Calculated properties

Within r²SCAN+D3(BJ), ordered In0.5Ga0.5S0.5Se0.5 [Cm] (under biaxial strain of -1.5% in the (001) plane) is found to have a largest Ga–ligand distance in the first coordination shell of 2.602 angstrom and a strain component in the direction normal to (001) of 3.793 %.
Within r2SCAN, ordered GaP0.25Sb0.75 [Cm] (under biaxial strain of -1.6% in the (001) plane) is found to have a largest Ga–ligand distance in the first coordination shell of 2.668 angstrom and a strain component in the direction normal to (001) of 1.091 %.
Within r2SCAN, ordered ZrMoAl0.75Ga0.25 [Amm2] (under biaxial strain of -1.2% in the (001) plane) is found to have a largest Ga–ligand distance in the first coordination shell of 2.870 angstrom and a strain component in the direction normal to (001) of 0.825 %.
ScGa2AlN4 [Cmmm] (+2% biaxial strain in the (010) plane) was studied in r2SCAN, where its largest Ga–ligand distance in the first coordination shell equals 2.179 angstrom and its strain component in the direction normal to (010) equals -1.641 %.
Within r2SCAN, orthorhombic LaGaO3 [Pnma] (-1.5% biaxial strain in the (001) plane) is found to have a largest Ga–ligand distance in the first coordination shell of 1.971 angstrom and a strain component in the direction normal to (001) of 1.164 %.
Within r2SCAN, Ca2AuGa3 [Cm] ([001] axis strained uniaxially by -1.6%) is found to have a largest Ga–ligand distance in the first coordination shell of 3.320 angstrom and a mean transverse strain ε_trans of 0.331 %.
Within r2SCAN, Fe2Al3Ga [C2] (+0.5% biaxial strain in the (001) plane) is found to have a largest Ga–ligand distance in the first coordination shell of 2.700 angstrom and a strain component in the direction normal to (001) of -0.236 %.
Within r2SCAN, ordered Ga0.8Al0.2P0.8As0.2 [Imm2] (under biaxial strain of +1.6% in the (010) plane) is found to have a largest Ga–ligand distance in the first coordination shell of 2.453 angstrom and a strain component in the direction normal to (010) of -0.778 %.
Within r2SCAN, RuGa2 [Fddd] (under biaxial strain of +1.5% in the (001) plane) is found to have a largest Ga–ligand distance in the first coordination shell of 2.833 angstrom and a strain component in the direction normal to (001) of -0.926 %.
Within r²SCAN+D3(BJ), InGaO3 [Cmc21] (+1.5% uniaxial strain along [100]) is found to have a largest Ga–ligand distance in the first coordination shell of 1.963 angstrom and a mean transverse strain ε_trans of -0.819 %.